## (100) RhAsP surface (space group P2$_{1}$/c, monoclinic), slab thickness = 10.9 Å
HSE results
theoretical band gap: 0.31 eV

## SnAgAu$_{2}$ (space group P4/mmm, tetragonal), neutral vacant Au site, 32-atom simulation cell
r²SCAN+rVV10 results
density of states within about 0.4 eV of the Fermi level: 0.305 states/eV per atom

## Na7PbLi8S8 (space group Cm), middle pair
PET-OMat-S (machine-learned potential) results
interaction energy of the pair (negative for attraction): 0.366 eV

## (110) plutonium monotelluride surface (space group Fm$\bar{3}$m, cubic), slab thickness = 4.3 Å
DFT-LDA results
net magnetic moment: 3.00 μB per atom

## Pd3ZnIn2 (space group P4/mmm), (110) surface, 11.2 Å film
GGA-PBEsol results
work function: 4.65 eV

## Al$_{4}$RhPt$_{3}$ (space group Im$\bar{3}$m, cubic)
SCAN results
remark: doubtful: the cell and its end members may not have kept one structure
energy of mixing from RhAl and PtAl in the Pm-3m structure: 11.73 meV/atom

## W2Te3Se3 (space group P-1)
rVV10 results
energy of mixing from WTe3 and WSe3 in the Cmcm structure: 17.82 meV/atom

## Mo$_{4}$W$_{2}$Ta$_{3}$ (space group P$\bar{3}$m1, trigonal)
HSE03 results
density of states within about 0.4 eV of the Fermi level: 0.438 states/eV per atom

## Al$_{2}$SrP$_{2}$ (space group P6$_{3}$/mmc, hexagonal), neutral Al antisite on the P site, 40-atom simulation cell
AM05 results
remark: doubtful: the moment doesn't fit the electron count, so bands are partly filled on this k-mesh
net spin moment of the cell: 1.204 μB
largest spin moment on one atom: 0.291 μB

## ZnCo$_{2}$Y$_{2}$ (space group P4/mbm, tetragonal), Ga replacing Zn, on 1 of 6 sublattice sites
HISS results
remark: doubtful: it relaxed to a cell whose proportions differ from the given one's by over 8%
density of states within about 0.4 eV of the Fermi level: 0.346 states/eV per atom
spin polarisation near the Fermi level: 18.77 %
net spin moment of the cell: 10.01 μB
largest spin moment on one atom: 1.767 μB

## V4Cr3 (space group Cm), (010) surface, 7.2 Å film
HSE results
remark: doubtful: it includes the strain energy of another functional's geometry
surface energy: 3.31 J/m²

## Zn$_{4}$RhIrSi$_{2}$ (space group P$\bar{6}$m2, hexagonal)
GGA-PBEsol results
remark: without LO-TO splitting
highest zone-center phonon frequency: 412 cm⁻¹

## Cu$_{9}$Ag$_{2}$Ca (space group C2/m, monoclinic), neutral vacant Ag site, 36 atoms per supercell, pure elements as reference
GGA-PBEsol results
formation energy: 1.58 eV

## LiCaGaF6 (space group P312), (11-20) surface, 7.6 Å film
r²SCAN-L results
remark: doubtful: it includes the strain energy of another functional's geometry
surface energy: 0.76 J/m²

## (11$\bar{2}$0) PdVS$_{2}$ surface (space group P$\bar{6}$m2, hexagonal), slab thickness = 9.2 Å
TM results
remark: doubtful: it includes the strain energy of another functional's geometry
surface energy: 1.24 J/m²

## Hf$_{3}$Sc$_{5}$N$_{8}$ (space group R$\bar{3}$m, rhombohedral), C replacing N (next to 2 Hf and 4 Sc), on 1 of 16 sublattice sites
r²SCAN+D3(BJ)-ATM results
remark: doubtful: it includes the strain energy of another functional's geometry
substitution energy: 2.26 eV

## (001) AlIn$_{2}$Sr$_{2}$ surface (space group C2/m, monoclinic), slab thickness = 10.5 Å
OFR2 results
remark: doubtful: it includes the strain energy of another functional's geometry
surface energy: 0.67 J/m²

## ZrNbMn4 (space group F-43m), neutral Nb-on-Mn antisite, 24-atom cell, from the pure elements
PET-OMat-S (machine-learned potential) results
formation energy: 0.74 eV

## lithium borohydride phase III, neutral vacant Li site, 48-atom simulation cell
DD-PBE0 results
largest spin moment on one atom: 0.076 μB

## (010) ordered Bi$_{2}$S$_{2.5}$Se$_{0.5}$ surface (space group C2/m, monoclinic), slab thickness = 6.1 Å
GGA-PBEsol results
electron affinity: 4.56 eV

## Co3Al3Si (space group R-3m), neutral Si interstitial, 28-atom cell
r²SCAN results
density of states within about 0.4 eV of the Fermi level: 0.371 states/eV per atom
spin polarisation near the Fermi level: 6.70 %
largest spin moment on one atom: 0.699 μB

## Mg2Pt6B (space group Fm-3m), Ca substituting for Mg, 1 in 8
GGA-PBEsol results
substitution energy: -0.32 eV

## zinc-blende Si$_{0.5}$Ge$_{0.5}$ (space group F$\bar{4}$3m, cubic), Se replacing Ge, on 1 of 27 sublattice sites
MACE-MPA-0 (machine-learned potential) results
substitution energy: 0.61 eV

## Y$_{3}$MgN (space group Pm$\bar{3}$m, cubic), neutral native Y interstitial, 40-atom simulation cell
r²SCAN-L results
density of states within about 0.4 eV of the Fermi level: 0.719 states/eV per atom

## Pb$_{3}$La$_{5}$S (space group P6$_{3}$/mcm, hexagonal), neutral vacant Pb site, 36 atoms per supercell, pure elements as reference
HSE results
remark: doubtful: it includes the strain energy of another functional's geometry
formation energy: 3.30 eV

## Li2NbF6 (space group P-31m)
r²SCAN+rVV10 results
remark: doubtful: it includes the strain energy of another functional's geometry
formation energy: -3.23 eV per atom

## (10$\bar{1}$0) ordered Zr$_{0.5}$Ti$_{0.5}$N surface (space group P$\bar{3}$m1, trigonal), slab thickness = 3.6 Å
HSE results
remark: doubtful: it includes the strain energy of another functional's geometry
surface energy: 2.68 J/m²

## hafnium germanate (space group I4$_{1}$/a, tetragonal), Y replacing Hf, on 1 of 4 sublattice sites
SevenNet-l3i5 (machine-learned potential) results
substitution energy: 2.17 eV

## (311) L12 Rh$_{3}$V surface, slab thickness = 4.5 Å
HSE12s results
theoretical band gap: 0.00 eV

## ZnHgCd$_{4}$Te$_{6}$ (space group R3, rhombohedral), Bi replacing Te (next to 4 Cd), on 1 of 12 sublattice sites
DFT-LDA results
remark: doubtful
net spin moment of the cell: 0.445 μB
largest spin moment on one atom: 0.073 μB

## Au$_{8}$Pd$_{2}$Y (space group C2/m, monoclinic)
MGGAC results
density of states within about 0.4 eV of the Fermi level: 0.363 states/eV per atom

## ordered Mg$_{0.25}$Cd$_{0.25}$Zn$_{0.5}$Te (space group Amm2, orthorhombic), Al replacing Zn, on 1 of 8 sublattice sites
GGA-PBEsol results
theoretical widest gap near the Fermi level: 1.054 eV
theoretical gap between filled and empty levels: 0.000 eV